First-principles data

Task: estimate the DD-r²SCAN + one-dimensional multiphonon theory with HSE06 coupling result for a substitutional chromium impurity at the silicon site (Cr_Si) in 4H-SiC (at a cubic (k) Si lattice site, total spin moment 3 μB in the -1 charge state and 4 μB in the -2 charge state) (remark: such values missed their lab check badly, and real capture can be far faster).
Answer: direct nonradiative multiphonon electron capture cross section at T = 300 K, initial charge state -1 2.5e-17 cm²

Task: estimate the HSE06 + one-dimensional multiphonon theory result for an interstitial gold atom (Au_i) in monoclinic HfO2 (M_tot = 0 μ_B at q = +1, M_tot = 1 μ_B at q = 0) (remark: one charge is never the lowest (negative U); from an extrapolated curve; near or past the s-wave limit, so it only shows fast capture; such values missed their lab check badly, and real capture can be far faster).
Answer: direct nonradiative multiphonon electron capture cross section at T = 300 K, initial charge state +1 1.3e-13 cm², direct nonradiative multiphonon electron capture cross section at T = 150 K, initial charge state +1 2e-13 cm², direct nonradiative multiphonon electron capture cross section at T = 450 K, initial charge state +1 1.1e-13 cm², direct multiphonon rate coefficient for electron capture at T = 300 K into the defect with initial charge q = +1 1.2e-06 cm³/s and thermal activation energy of σ_n near 300 K, electron capture at q = +1 -0.01 eV

Q: What does r²SCAN + one-dimensional multiphonon theory with HSE06 coupling give for a vacancy of Zn in InGaZnO4 (space group P2/m) (with its cations ordered, net spin 1 μB at charge +1 and 0 μB at charge 0) (remark: one charge is never the lowest (negative U); from an extrapolated curve; such values missed their lab check badly, and real capture can be far faster)?
A: The direct multiphonon-emission cross section for valence-band hole capture at 300 K, q = 0 is 2e-15 cm².

Task: estimate the r²SCAN + one-dimensional multiphonon theory with HSE06 coupling result for a substitutional antimony impurity at the nitrogen site (Sb_N) in beta-Si3N4 (space group P6_3/m) (N sublattice position coordinated by 3 Si atoms, mean separation 1.74 Å, total spin magnetization 1 μB (charge state -1), 0 μB (charge state -2), metastable state of the -2 defect) (remark: it has rearranged away from the named sites; one charge is never the lowest (negative U); such values missed their lab check badly, and real capture can be far faster).
Answer: direct nonradiative multiphonon electron capture cross section at T = 300 K, initial charge state -1 4.5e-17 cm²

Q: What does HSE06 + one-dimensional multiphonon theory give for a substitutional palladium impurity at the gallium site (Pd_Ga) in GaN (M_tot = 2 μ_B at q = -1, M_tot = 1 μ_B at q = -2) (remark: other routes probably dominate; such values missed their lab check badly, and real capture can be far faster)?
A: The direct nonradiative multiphonon electron capture cross section at T = 300 K, initial charge state -1 is 9.3e-21 cm², the direct nonradiative multiphonon electron capture cross section at T = 150 K, initial charge state -1 is 2.3e-21 cm², the direct nonradiative multiphonon electron capture cross section at T = 450 K, initial charge state -1 is 1.8e-20 cm², the direct multiphonon rate coefficient for electron capture at T = 300 K into the defect with initial charge q = -1 is 2.4e-13 cm³/s and the thermal activation energy of σ_n near 300 K, electron capture at q = -1 is 0.05 eV.

Task: estimate the HISS + one-dimensional multiphonon theory with HSE06 coupling result for Re on Si's site in diamond cubic Si (space group Fd-3m) (net spin 2 μB at charge +1 and 1 μB at charge 0) (remark: other routes probably dominate; such values missed their lab check badly, and real capture can be far faster).
Answer: direct multiphonon-emission cross section for valence-band hole capture at 300 K, q = 0 1.4e-21 cm²